Compound & Space group & System & Method & Remark & Result \\
\hline
underdense amorphous InGaZnO$_4$ of density 5.24 g/cm³ & - & O atom (neighbours Zn at 1.93 Å (which has 3 O), In at 2.11 Å (5 O), In at 2.14 Å (5 O); 3.42 Å from the defect) at an O vacancy (charge +2; the missing O was bonded to 2 Ga and 1 Zn; nearest metals Ga at 2.2 Å, Zn at 2.3 Å, Ga at 2.6 Å, Zn at 3.0 Å and Ga at 3.3 Å) & HSE06 ΔSCF on r²SCAN geometries & not checked against measurements; a learned potential made the glass; the structure isn't a minimum in HSE06; includes a lasting rearrangement of the glass; without the cell's charged background, about 0.2 eV higher per unit of positive charge & core-level O 1s binding-energy shift (relative to its element's mean in the defect-free film) -1.04 eV \\
a-SiO$_2$/a-InGaZnO$_4$ stack (model 2) & - & O atom (bonded to 1 H at 0.97 Å, 2 Zn at 1.99 to 2.02 Å and 1 In at 2.28 Å; bonded to the added H; 1.0 Å into the amorphous InGaZnO4 from the interface) at interstitial H (charge +1; 0.1 Å into the amorphous InGaZnO4 from the interface) in a stack & HSE06 ΔSCF & atoms' shifts narrowly missed their lab check; one small model of the interface & core-level O 1s binding-energy shift (relative to the same atom without the defect) 3.23 eV \\
cubic Sc2O3 & Ia-3 & F on O's site, charge +1, atom: O with 4 Sc at 2.02 to 2.18 Å, 4.2 Å from the defect & PBEsol ΔSCF on r²SCAN geometries & such values missed their lab check & core-level O 1s binding-energy shift (relative to the perfect crystal) 0.42 eV \\
Al$_2$O$_3$/Ga-terminated GaAs(001) & - & O atom (bonded to 1 Al at 1.74 Å and 2 Ga at 1.94 to 1.96 Å; at the interface) in a stack & HSE06 ΔSCF & atoms' shifts narrowly missed their lab check; one small model of the interface & core-level O 1s binding-energy shift (relative to the mean line inside the amorphous Al2O3) -0.55 eV \\
bare (010) surface of NiSi (space group Pnma, b < a and b < c) & - & O atom (bonded to 2 Si of the surface) of reacted NO (split into N (on Ni and Si) and O (on Si)), surface concentration Γ = 0.89 nm⁻² & r²SCAN ΔSCF on r²SCAN+rVV10 geometries & not checked against measurements; the thin slab distorts; the surface is metastable, as it has a lower form; other products may be lower & core-level O 1s binding-energy shift (relative to O bonded to 2 H in gaseous H2O, after adding the adsorbate-free surface's work function) -4.76 eV; initial-state part of the O 1s shift (relative to O bonded to 2 H in gaseous H2O, after adding the adsorbate-free surface's work function) 0.45 eV; final-state (screening) part of the O 1s shift (relative to O bonded to 2 H in gaseous H2O, after adding the adsorbate-free surface's work function) -5.21 eV \\
alpha-quartz silica & P3$_2$21, #154 & tin-copper pair (Sn$_{\mathrm{Si}}$–Cu$_{\mathrm{i}}$), charge +1, atom: O with 1 Si at 1.65 Å, 1 Cu at 1.89 Å and 1 Sn at 1.99 Å, 1.9 Å from the defect & PBEsol ΔSCF on r²SCAN geometries & such values missed their lab check & core-level O 1s binding-energy shift (relative to the perfect crystal) 1.18 eV \\
pristine Ir(111) & - & O atom (bonded to N, and to Ir of the surface) of intact adsorbed N2O, surface concentration Γ = 0.98 nm⁻² & PBEsol ΔSCF on r²SCAN+rVV10 geometries & not checked against measurements; at best metastable, as a reacted form is lower & core-level O 1s binding-energy shift (relative to O bonded to N in gaseous N2O, after adding the adsorbate-free surface's work function) -5.55 eV \\
Ru(0001), with a quarter layer of O in hcp hollows (2×2) & - & O atom (bonded to C, and to Ru of the surface) of intact adsorbed CO2, coverage 0.99 per nm² & RPBE ΔSCF on r²SCAN+rVV10 geometries & not checked against measurements & core-level O 1s binding-energy shift (relative to O bonded to C in gaseous CO2, after adding the adsorbate-free surface's work function) -2.09 eV \\
amorphous 1:1:2 indium-gallium-zinc oxide & - & O atom (of a hydroxyl; neighbours Zn at 2.03 Å (which has 4 O), Zn at 2.11 Å (5 O), In at 2.18 Å (6 O); H at 0.983 Å; 0.98 Å from the defect) at interstitial H (charge +1; as a hydroxyl; nearest metals In at 2.5 Å, Zn at 2.5 Å, Zn at 2.5 Å, Ga at 2.9 Å and In at 3.2 Å) & HSE06 ΔSCF on r²SCAN geometries & a learned potential made the glass; without the cell's charged background, about 0.2 eV higher per unit of positive charge & core-level O 1s binding-energy shift (relative to its element's mean in the defect-free film) 1.92 eV \\
amorphous In-Zn oxide (In:Zn = 1:2) & - & O atom (of a hydroxyl; neighbours Zn at 2.05 Å (which has 4 O), Zn at 2.23 Å (4 O), In at 2.29 Å (6 O), Zn at 2.44 Å (5 O); H at 0.972 Å; 0.97 Å from the defect) at interstitial H (charge +1; as a hydroxyl; nearest metals Zn at 2.4 Å, Zn at 2.6 Å, Zn at 2.6 Å, In at 2.7 Å and Zn at 2.8 Å) & r²SCAN ΔSCF & a learned potential made the glass; without the cell's charged background, about 0.2 eV higher per unit of positive charge & core-level O 1s binding-energy shift (relative to its element's mean in the defect-free film) 2.11 eV \\
amorphous HfO2 on amorphous In3GaZn2O8 & - & O atom (bonded to 1 Ga at 1.91 Å, 1 Hf at 2.09 Å and 2 In at 2.16 to 2.33 Å; 2.2 Å from the defect's centre; 1.1 Å into the amorphous In3GaZn2O8 from the interface) at an O vacancy (charge +2; 1.6 Å into the amorphous In3GaZn2O8 from the interface) in a stack & HSE06 ΔSCF & atoms' shifts narrowly missed their lab check; one small model of the interface; includes a wider rearrangement of the stack & core-level O 1s binding-energy shift (relative to the mean line inside the amorphous In3GaZn2O8 without the defect) 1.05 eV \\
amorphous In-Ga-Zn oxide (In:Ga:Zn = 1:3:6) & - & O atom (neighbours Ga at 1.86 Å (which has 4 O), Zn at 1.92 Å (3 O), Zn at 2.13 Å (4 O), In at 2.29 Å (6 O); 2.5 Å from the defect) at an O vacancy (charge +2; the missing O was bonded to 1 Ga and 3 Zn; nearest metals Zn at 2.2 Å, Ga at 2.5 Å, Zn at 2.6 Å, Zn at 2.7 Å and Zn at 3.4 Å) & LAK ΔSCF on r²SCAN geometries & not checked against measurements; a learned potential made the glass; without the cell's charged background, about 0.2 eV higher per unit of positive charge & core-level O 1s binding-energy shift (relative to its element's mean in the defect-free film) 0.87 eV \\
rutile GeO2 & P42/mnm & Al on Ge's site next to a vacancy of O, charge +1, atom: O with 2 Ge at 1.80 to 2.04 Å and 1 Al at 1.83 Å, 1.8 Å from the defect & HSE06 ΔSCF on r²SCAN geometries & such values missed their lab check & core-level O 1s binding-energy shift (relative to the perfect crystal) 0.48 eV \\
amorphous HfO$_2$ surface at a coverage of 6.7 OH per nm² & - & O atom (bonded to H and C, and to Hf of the surface) of intact adsorbed EtOH, surface concentration Γ = 0.84 nm⁻² & HSE06 ΔSCF on r²SCAN+rVV10 geometries & not checked against measurements; one small patch, and a learned potential made the glass & core-level O 1s binding-energy shift (relative to O bonded to H and C in gaseous EtOH) -0.69 eV \\
Hf$_{0.5}$Zr$_{0.5}$O$_2$/SiO$_2$/(001) Si heterostructure & - & O atom (bonded to 2 Si at 1.59 to 1.67 Å with an angle of 139°; 3.5 Å from the defect's centre; 0.8 Å into the amorphous SiO2 from the Si/SiO2 interface at the channel's lower face) at a Si dangling bond (backed by three Si) (charge -1; 0.4 Å into the Si from the Si/SiO2 interface at the channel's lower face) in a stack & PBEsol ΔSCF on HSE06 geometries & atoms' shifts narrowly missed their lab check; one small model of the interface & core-level O 1s binding-energy shift (relative to the same atom without the defect) -0.40 eV; initial-state part of the O 1s shift (relative to the same atom without the defect) -0.38 eV; final-state (screening) part of the O 1s shift (relative to the same atom without the defect) -0.02 eV \\
a-Al$_2$O$_3$ on a-In$_3$GaZn$_2$O$_8$ & - & O atom (bonded to 3 Al at 1.77 to 1.97 Å; 2.8 Å from the defect's centre; 2.6 Å into the amorphous Al2O3 from the interface) at an O vacancy (charge 0; 4.2 Å into the amorphous Al2O3 from the interface) in a stack & r²SCAN ΔSCF on HSE06 geometries & atoms' shifts narrowly missed their lab check; one small model of the interface & core-level O 1s binding-energy shift (relative to the same atom without the defect) 1.22 eV \\